orthorhombic ScGa in Cmmm by r2SCAN meta-GGA → Im ε_inter at ħω = 3 eV 15, Im ε_inter at ħω = 5 eV 11
cubic Pt₂HfGa in Fm3̄m by r2SCAN meta-GGA → Im ε_inter at ħω = 0.5 eV 89, Im ε_inter at ħω = 0.75 eV 62, Im ε_inter at ħω = 1 eV 34, Im ε_inter at ħω = 1.25 eV 19, Im ε_inter at ħω = 1.5 eV 11, Im ε_inter at ħω = 2 eV 7.1
LaIr2SnGe in P4/nmm by r2SCAN meta-GGA → Im ε_inter at ħω = 3 eV 11, Im ε_inter at ħω = 5 eV 9.2
tetragonal Zr₃Co₂Ru in P4/mmm by r2SCAN meta-GGA → Im ε_inter at ħω = 3 eV 20, Im ε_inter at ħω = 5 eV 13
orthorhombic TaFeNiPt in Pmmm by r2SCAN meta-GGA → Im ε_inter at ħω = 0.5 eV 47, Im ε_inter at ħω = 0.75 eV 48, Im ε_inter at ħω = 1 eV 41, Im ε_inter at ħω = 1.25 eV 42, Im ε_inter at ħω = 1.5 eV 37, Im ε_inter at ħω = 2 eV 31
Ti4C2AsSe in P-6m2 by r2SCAN meta-GGA → Im ε_inter at ħω = 0.5 eV 42, Im ε_inter at ħω = 0.75 eV 33, Im ε_inter at ħω = 1 eV 30, Im ε_inter at ħω = 1.25 eV 32, Im ε_inter at ħω = 1.5 eV 23, Im ε_inter at ħω = 2 eV 15
tetragonal VCo₂Ir in P4/mmm by r2SCAN meta-GGA → Im ε_inter at ħω = 3 eV 27, Im ε_inter at ħω = 5 eV 7.6
orthorhombic Zr₃P in Pnma by r2SCAN meta-GGA → Im ε_inter at ħω = 3 eV 15, Im ε_inter at ħω = 5 eV 9.0
orthorhombic SrSn₂Te₄ in Cmcm by r2SCAN+rVV10 → Im ε_inter at ħω = 3 eV 18, Im ε_inter at ħω = 5 eV 6.6
orthorhombic AuZn₆Ga₂ in Immm by r2SCAN meta-GGA → Im ε_inter at ħω = 3 eV 13, Im ε_inter at ħω = 5 eV 3.7
rhombohedral Y₂Pt₂Zn₁₅ in R3̄m by r2SCAN meta-GGA → Im ε_inter at ħω = 0.5 eV 114, Im ε_inter at ħω = 0.75 eV 84, Im ε_inter at ħω = 1 eV 53, Im ε_inter at ħω = 1.25 eV 34, Im ε_inter at ħω = 1.5 eV 24, Im ε_inter at ħω = 2 eV 15
SrLa2Pt2 in P4/mbm by r2SCAN meta-GGA → Im ε_inter at ħω = 3 eV 11, Im ε_inter at ħω = 5 eV 7.6
orthorhombic SrCuSn₂Se₄ in Cmcm by r2SCAN+rVV10 → Im ε_inter at ħω = 0.5 eV 10, Im ε_inter at ħω = 0.75 eV 6.9, Im ε_inter at ħω = 1 eV 5.6, Im ε_inter at ħω = 1.25 eV 4.0, Im ε_inter at ħω = 1.5 eV 4.1, Im ε_inter at ħω = 2 eV 3.5
Ba5Ag6 in Cmmm by r2SCAN meta-GGA → Im ε_inter at ħω = 0.5 eV 42, Im ε_inter at ħω = 0.75 eV 28, Im ε_inter at ħω = 1 eV 26, Im ε_inter at ħω = 1.25 eV 24, Im ε_inter at ħω = 1.5 eV 15, Im ε_inter at ħω = 2 eV 11
orthorhombic CaLa₂Pd₄As₄ in Pmmm by r2SCAN meta-GGA → Im ε_inter at ħω = 0.5 eV 13, Im ε_inter at ħω = 0.75 eV 29, Im ε_inter at ħω = 1 eV 23, Im ε_inter at ħω = 1.25 eV 20, Im ε_inter at ħω = 1.5 eV 19, Im ε_inter at ħω = 2 eV 14
hexagonal Cu₃Zn₂Si in P6₃/mmc by r2SCAN meta-GGA → Im ε_inter at ħω = 3 eV 14, Im ε_inter at ħω = 5 eV 6.2